First-principles data

Ta3Si in Pm-3m
functional: AM05
density of states within about 0.2 eV of the Fermi level: 0.966 states/eV per atom
mean Fermi velocity: 3.132 10⁵ m/s

La2AgSn in Fm-3m
functional: r²SCAN-L
density of states within about 0.2 eV of the Fermi level: 1.018 states/eV per atom
mean Fermi velocity: 2.111 10⁵ m/s

Pt5Li in P4/mmm
functional: HSEsol
density of states within about 0.2 eV of the Fermi level: 0.873 states/eV per atom

AgCu2InS4 in I-42m
functional: DFT (LDA)
density of states within about 0.2 eV of the Fermi level: 0.669 states/eV per atom

β-MgAgSb in P4/nmm, (100) plane strained biaxially by +0.75%
functional: SCAN
density of states within about 0.2 eV of the Fermi level: 0.119 states/eV per atom
energy relative to the unstrained cell: 0.842 meV/atom
mean in-plane stress, positive in tension: 0.834 GPa

CdRuPdIn in F-43m, on the lattice of MgRuPdIn
functional: DFT-r2SCAN
density of states within about 0.2 eV of the Fermi level: 0.405 states/eV per atom
mean Fermi velocity: 5.418 10⁵ m/s

Ga3C in R-3m
functional: BEEF-vdW
density of states within about 0.2 eV of the Fermi level: 0.315 states/eV per atom
mean Fermi velocity: 8.733 10⁵ m/s

ZrTaSnSe6 in P3m1
functional: rev-vdW-DF2
density of states within about 0.2 eV of the Fermi level: 0.303 states/eV per atom

MnAgF6 in R-3, on the lattice of ReAgF6
functional: DFT-PBEsol
remark: doubtful
density of states within about 0.2 eV of the Fermi level: 0.849 states/eV per atom
largest spin moment on one atom: 2.154 μB

Ca4Zn in I4/m, on the lattice of Sr4Zn
functional: DFT (LDA)
density of states within about 0.2 eV of the Fermi level: 1.103 states/eV per atom

TaCo2B2 in I4/mmm, (110) plane strained biaxially by -2.25%
functional: revTPSS
density of states within about 0.2 eV of the Fermi level: 0.496 states/eV per atom

Al4NAs3 in Amm2, (001) plane strained biaxially by +1.5%
functional: DFT-r2SCAN
remark: doubtful: the average over energy may be far from the value at the Fermi level itself, and can even change the other way
density of states within about 0.2 eV of the Fermi level: 0.079 states/eV per atom

MgNi3Ag2 in P-3m1
functional: DFT-r2SCAN
density of states within about 0.2 eV of the Fermi level: 0.555 states/eV per atom

Ge3Si2C in I-4m2, +1% biaxial strain parallel to (001), zero out-of-plane strain
functional: DFT-r2SCAN
density of states within about 0.2 eV of the Fermi level: 0.024 states/eV per atom
energy relative to the unstrained cell: 2.474 meV/atom
mean in-plane stress, positive in tension: 2.248 GPa

BaAuIn2Si in I4mm
functional: DFT-HSE06
density of states within about 0.2 eV of the Fermi level: 0.257 states/eV per atom

WRhNi4 in F-43m
functional: r²SCAN+rVV10
density of states within about 0.2 eV of the Fermi level: 0.997 states/eV per atom

RuSi in Cmcm
functional: LAK
density of states within about 0.2 eV of the Fermi level: 0.645 states/eV per atom
mean Fermi velocity: 4.748 10⁵ m/s

LaAgAl6 in P4/mmm, in the SrAgAl6 lattice
functional: DFT-HSE06
density of states within about 0.2 eV of the Fermi level: 0.221 states/eV per atom

SrAgIn2 in R3m
functional: WC
density of states within about 0.2 eV of the Fermi level: 0.395 states/eV per atom
mean Fermi velocity: 7.239 10⁵ m/s

Ta4SiC2Sb in P-6m2
functional: DFT (LDA)
density of states within about 0.2 eV of the Fermi level: 0.485 states/eV per atom

BaCaRh2Ge2 in P4mm
functional: DFT-r2SCAN
density of states within about 0.2 eV of the Fermi level: 0.507 states/eV per atom
Drude plasma energy (mean over directions): 2.887 eV
Drude plasma energy (in the basal plane): 2.699 eV
Drude plasma energy (along c): 3.231 eV
resistivity times mean free path, ρλ (mean over directions): 26.11 10⁻¹⁶ Ω m²
resistivity times mean free path, ρλ (in the basal plane): 29.87 10⁻¹⁶ Ω m²

MgPtPd2 in P4/mmm, (001) plane strained biaxially by -2%
functional: DFT-HSE06
density of states within about 0.2 eV of the Fermi level: 0.709 states/eV per atom
mean Fermi velocity: 4.618 10⁵ m/s
mean in-plane stress, positive in tension: -2.862 GPa

MgRh2NiC in P4/mmm, -2.4% biaxial strain in the (110) plane
functional: HISS
density of states within about 0.2 eV of the Fermi level: 0.072 states/eV per atom
energy relative to the unstrained cell: 18.20 meV/atom
mean in-plane stress, positive in tension: -10.40 GPa

PtNi5 in P4/mmm, in the CoNi5 lattice
functional: DFT-r2SCAN
density of states within about 0.2 eV of the Fermi level: 1.227 states/eV per atom
spin polarisation near the Fermi level: -74.79 %
largest spin moment on one atom: 0.790 μB